DFT results

Calculations on the oxygen-hafnium pair (O_i–Hf_La) in hexagonal lanthanum(III) oxide (charge 0, spin 1/2, about Cs symmetry, nucleus: La with 7 O at 2.33 to 2.92 Å, 5.27 Å from the atom with the most spin) with DD-PBE0 on HSE06 geometries (remark: this charge is never the stable one; the isotropic part lacks core polarization) yield an isotropic hyperfine constant a_iso of ¹³⁹La of -5.92 MHz and an axial component T of the ¹³⁹La A-tensor (A∥ = a_iso + 2T) of 0.52 MHz.